Computed values

## Sr<sub>2</sub>N(11-20) surface [R-3m], 5.7 Å film
LDA results
density of states within about 0.2 eV of the Fermi energy: 0.618 states/eV per atom

## In<sub>2</sub>AlAs<sub>3</sub>(100) surface [I-4m2], 6.3 Å film
optB88-vdW results
ionization potential: 5.07 eV